Computed values

CuSnAsSe (R3m)
functional: SevenNet-l3i5 (machine-learned potential)
elastic constant C44: 10.94 GPa
Poisson's ratio (Hill average): 0.356
longitudinal speed of sound in a polycrystal: 3.669 km/s
transverse speed of sound in a polycrystal: 1.734 km/s
elastic Debye temperature: 198.4 K

WMo7 (I4/mmm)
functional: PET-OMat-S (machine-learned potential)
elastic constant C44: 99.65 GPa
Poisson's ratio (Hill average): 0.302
longitudinal speed of sound in a polycrystal: 6.027 km/s
transverse speed of sound in a polycrystal: 3.210 km/s
elastic Debye temperature: 425.2 K

ZrMoN (P31m)
functional: PET-OMat-S (machine-learned potential)
elastic constant C44: 102.4 GPa
Poisson's ratio (Hill average): 0.294
longitudinal speed of sound in a polycrystal: 6.666 km/s
transverse speed of sound in a polycrystal: 3.599 km/s
elastic Debye temperature: 497.0 K

RbCd4P2As (R-3m)
functional: PBEsol+D3(BJ)
elastic constant C44: 24.27 GPa
Poisson's ratio (Hill average): 0.280
longitudinal speed of sound in a polycrystal: 3.768 km/s
transverse speed of sound in a polycrystal: 2.084 km/s
elastic Debye temperature: 239.6 K

RbCO3 (R-3c)
functional: PBEsol
elastic constant C44: 6.11 GPa
Poisson's ratio (Hill average): 0.362
longitudinal speed of sound in a polycrystal: 2.936 km/s
transverse speed of sound in a polycrystal: 1.365 km/s
elastic Debye temperature: 168.5 K

Ba2Cd2O2SeTe (P3m1)
functional: SevenNet-0 (machine-learned potential)
elastic constant C44: 16.75 GPa
Poisson's ratio (Hill average): 0.341
longitudinal speed of sound in a polycrystal: 3.534 km/s
transverse speed of sound in a polycrystal: 1.737 km/s
elastic Debye temperature: 191.6 K

Ba2SH2 (I4/mmm)
functional: PET-MAD-S 1.6 (machine-learned potential)
elastic constant C44: 14.26 GPa
Poisson's ratio (Hill average): 0.280
longitudinal speed of sound in a polycrystal: 3.888 km/s
transverse speed of sound in a polycrystal: 2.151 km/s
elastic Debye temperature: 251.6 K

CuPd2 (I4/mmm)
functional: PET-OMAD-S (machine-learned potential)
elastic constant C44: 89.12 GPa
Poisson's ratio (Hill average): 0.370
longitudinal speed of sound in a polycrystal: 4.666 km/s
transverse speed of sound in a polycrystal: 2.118 km/s
elastic Debye temperature: 298.5 K

Pb3Si2 (R-3m)
functional: PET-OMat-S (machine-learned potential)
elastic constant C44: 11.61 GPa
Poisson's ratio (Hill average): 0.338
longitudinal speed of sound in a polycrystal: 2.889 km/s
transverse speed of sound in a polycrystal: 1.429 km/s
elastic Debye temperature: 148.7 K

K2SnGeBr6 (R3)
functional: r2SCAN
elastic constant C44: 4.41 GPa
Poisson's ratio (Hill average): 0.307
longitudinal speed of sound in a polycrystal: 1.672 km/s
transverse speed of sound in a polycrystal: 0.882 km/s
elastic Debye temperature: 87.36 K

Sr3La2O5Te (P4/mmm)
functional: PBEsol
elastic constant C44: 9.07 GPa
median energy of the optical transitions: 5.441 eV

MgCd3Se3Te (P3m1)
functional: MACE-MPA-0 (machine-learned potential)
elastic constant C44: 12.39 GPa
Poisson's ratio (Hill average): 0.339
longitudinal speed of sound in a polycrystal: 3.443 km/s
transverse speed of sound in a polycrystal: 1.700 km/s
elastic Debye temperature: 180.7 K

In6AlAs6Bi (R3m)
functional: PBEsol
elastic constant C44: 21.15 GPa
Poisson's ratio (Hill average): 0.297
longitudinal speed of sound in a polycrystal: 3.903 km/s
transverse speed of sound in a polycrystal: 2.098 km/s
elastic Debye temperature: 227.9 K

HgZn3SeTe3 (P3m1)
functional: Stillinger-Weber (force field)
elastic constant C44: 20.01 GPa
Poisson's ratio (Hill average): 0.336
longitudinal speed of sound in a polycrystal: 3.569 km/s
transverse speed of sound in a polycrystal: 1.774 km/s
elastic Debye temperature: 195.1 K

Lu2TeS (R3m)
functional: PET-MAD-S 1.6 (machine-learned potential)
elastic constant C44: 68.09 GPa
Poisson's ratio (Hill average): 0.246
longitudinal speed of sound in a polycrystal: 4.062 km/s
transverse speed of sound in a polycrystal: 2.358 km/s
elastic Debye temperature: 273.5 K

Ba4SSe3 (P4/mmm)
functional: PET-OMat-S (machine-learned potential)
elastic constant C44: 15.85 GPa
Poisson's ratio (Hill average): 0.253
longitudinal speed of sound in a polycrystal: 3.735 km/s
transverse speed of sound in a polycrystal: 2.147 km/s
elastic Debye temperature: 214.0 K